Simulation summary

Q: What does r2SCAN+U give for Cu₂O₆ReW (R-3)?
A: The net magnetic moment per magnetic atom with unconstrained spin directions is 0.00 μ_B.

Task: estimate the r2SCAN meta-GGA result for MnMo₂W₂ (Cmme).
Answer: computed band gap 0.00 eV